{"compound": "monoclinic hafnium oxide", "system": "(Si_Hf + V_O) complex", "method": "HSE06", "binding energy of the complex ((Si_Hf-V_O)²⁺ formed from Si_Hf⁰ + V_O²⁺, isolated defects minus complex) [eV]": 1.20, "binding energy of the complex ((Si_Hf-V_O)⁰ formed from Si_Hf⁰ + V_O⁰, isolated defects minus complex) [eV]": 0.84, "binding energy of the complex ((Si_Hf-V_O)⁻ formed from Si_Hf⁻ + V_O⁰, isolated defects minus complex) [eV]": 0.99}
{"compound": "m-zirconia", "system": "(C_O + Mg_Zr) complex", "method": "PBE0", "binding energy of the complex ((C_O-Mg_Zr)⁰ formed from C_O²⁺ + Mg_Zr²⁻, isolated defects minus complex) [eV]": 1.77, "binding energy of the complex ((C_O-Mg_Zr)²⁻ formed from C_O⁰ + Mg_Zr²⁻, isolated defects minus complex) [eV]": 0.39, "binding energy of the complex ((C_O-Mg_Zr)⁴⁻ formed from C_O²⁻ + Mg_Zr²⁻, isolated defects minus complex) [eV]": -1.27}